Within rev-vdW-DF2, NbCl5* → NbCl4* + Cl* on NbSi2(10-12), Si-terminated, 3.3 N(CH3)2 nm⁻² precoverage (lateral cell area: 1.53 nm²) (remark: the saddle has no imaginary mode on a rigid slab; the surface itself rearranges; the layer rearranges into a higher form than its reference, and a lower one may exist; the search may have missed a lower arrangement of the layer) is found to have a length of the breaking Nb-Cl bond in the transition state of 3.60 angstrom, a transition-state net Bader charge of the adsorbate of -1.65 e and an E_ZPE(TS) − E_ZPE(IS) of -0.01 eV.